At the r2SCAN+rVV10 level, wurtzite GaN alloyed with Sr and Si at 8.33% and 8.33% of the cation sites, respectively (unstressed, disorder represented by a single Ga40Sr4Si4N48 quasirandom cell) (remark: not checked against measurements) shows a thickness-mode electromechanical coupling coefficient kt² of 2.8 %.
At the DFT (LDA) level, Zr-doped wurtzite Al0.75Sc0.25N with Zr on 6.25% of cation sites and charge-compensating vacancies on 2.08% of cation sites ((0001) growth plane, -3% biaxial strain, disorder represented by a single quasi-random Al32Sc12Zr3N48 supercell) (remark: the same calculation in r2SCAN+rVV10 missed its lab check) shows a thickness-mode electromechanical coupling coefficient kt² of 13.1 %.
At the DFT (r2SCAN) level, w-Al0.75Sc0.25N:Y with Y at 8.33% of cation sites ((0001) growth plane, +1% biaxial strain, disorder represented by a single quasi-random Al32Sc12Y4N48 supercell) (remark: the same calculation in r2SCAN+rVV10 missed its lab check) shows a thickness-mode electromechanical coupling coefficient kt² of 20.4 %.
According to r2SCAN+rVV10, wurtzite AlN with La on 16.7% of the cation sites (stress-free, one quasi-random Al40La8N48 cell) (remark: this method missed its lab check) has a thickness-mode electromechanical coupling coefficient kt² of 3.7 %.
According to DFT (LDA), w-AlN:La with La at 8.33% of cation sites ((0001) growth plane, 0% biaxial strain, disorder represented by a single quasi-random Al44La4N48 supercell) (remark: the same calculation in r2SCAN+rVV10 missed its lab check) has a thickness-mode electromechanical coupling coefficient kt² of 7.6 %.
At the DFT (PBEsol) level, cation-deficient wurtzite AlN with 2.08% of cation sites vacant to compensate O on 6.25% of anion sites ((0001) epilayer, biaxial strain ε∥ = +2%, cell contents Al47N45O3) (remark: the same calculation in r2SCAN+rVV10 missed its lab check) shows a thickness-mode electromechanical coupling coefficient kt² of 13.2 %.
At the DFT (LDA) level, wurtzite AlN alloyed with Mg and Si at 25% and 25% of the cation sites, respectively (unstressed, disorder represented by a single Al24Mg12Si12N48 quasirandom cell) (remark: the same calculation in r2SCAN+rVV10 missed its lab check) shows a thickness-mode electromechanical coupling coefficient kt² of 8.4 %.
At the DFT (r2SCAN) level, w-AlN:Sc with Sc at 41.7% of cation sites ((0001) growth plane, 0% biaxial strain, disorder represented by a single quasi-random Al28Sc20N48 supercell) (remark: the same calculation in r2SCAN+rVV10 missed its lab check; functionals disagree widely) shows a thickness-mode electromechanical coupling coefficient kt² of 25.2 %.
According to DFT (r2SCAN), Si-doped wurtzite Al0.75Sc0.25N with Si on 18.8% of cation sites and charge-compensating vacancies on 6.25% of cation sites (unstressed, disorder represented by a single Al24Sc12Si9N48 quasirandom cell) (remark: the same calculation in r2SCAN+rVV10 missed its lab check) has a thickness-mode electromechanical coupling coefficient kt² of 19.0 %.
According to r2SCAN+rVV10, wurtzite GaN with Zn on 33.3% of the cation sites and Nb on 16.7% of the cation sites (stress-free, one quasi-random Ga24Zn16Nb8N48 cell) (remark: not checked against measurements) has a thickness-mode electromechanical coupling coefficient kt² of 5.9 %.
According to DFT (r2SCAN), w-GaN:Gd with Gd at 33.3% of cation sites (unstressed, disorder represented by a single Ga32Gd16N48 quasirandom cell) (remark: not checked against measurements) has a thickness-mode electromechanical coupling coefficient kt² of 7.2 %.
According to DFT (PBEsol), w-GaN:B with B at 16.7% of cation sites ((0001) growth plane, +1% biaxial strain, disorder represented by a single quasi-random Ga40B8N48 supercell) (remark: not checked against measurements; linear only in small fields; linear only in small strains; functionals disagree widely) has a thickness-mode electromechanical coupling coefficient kt² of 0.1 %.